Computed values

formula	symmetry	system	theory	remark	result
MoO2Cl2 on zinc-blende ZnS(110) covered by one H2S per top-layer Zn, one third dissociated to SH + H	-	non-dissociative adsorption, θ = 0.82 nm⁻²	ωB97M-V//r²SCAN+rVV10	not checked against measurements	adsorption energy (negative if bound) -0.88 eV
NH2/NH-terminated β-Si3N4(0001) (6.0 NH2/nm², 6.0 NH/nm²)	-	etch step (*N)2(*NH)Si(CF3) + HF(g) + H2O(g) → (*N)2SiF(CF3) + *NH2 + H2O(g) (HF breaking the Si-N back bond (to *NH), with H2O as the proton's relay), 1.50 nm² supercell	RPBE//r²SCAN+rVV10	r2SCAN+rVV10 missed its lab check on barriers; a lower path may exist; the path runs on past a lower adduct	transition-state energy minus the sum of the isolated reactant energies 1.72 eV; activation energy Ea of the reverse reaction from an intermediate 1.24 eV
OH-terminated m-HfO2(001) (7.6 bridging OH nm⁻²)	-	Hf atom (in ClHf; bonded to Cl, and to 4 O of the surface) of the adsorbed product of the step O-H* + (O)2HfCl2* → (O)3HfCl* + HCl (earlier: HfCl4 binds at O-H and loses Cl as HCl, then the grafted group loses Cl as HCl to another O-H), coverage 0.95 × 10¹⁴ cm⁻²	PBEsol ΔSCF on r²SCAN+rVV10 geometries	not checked against measurements; the product may have lower forms; less sure for a transition metal in a compound	shift in Hf 4f7/2 core ionisation energy relative to hafnium attached to 4 Cl in HfCl4 gas -3.18 eV
HfZrO4	Pc	La on Zr's site next to W on Hf's site, polar orthorhombic phase, Hf and Zr in alternate (001) planes, charge 0, spin 1/2, about C1 symmetry	PBEsol on HSE06 geometries	-	total spin-up minus spin-down population of the Hf atoms 0.01 electrons; total spin-up minus spin-down population of the La atoms 0.00 electrons; total spin-up minus spin-down population of the O atoms 0.25 electrons; total spin-up minus spin-down population of the W atoms 0.68 electrons; total spin-up minus spin-down population of the Zr atoms 0.06 electrons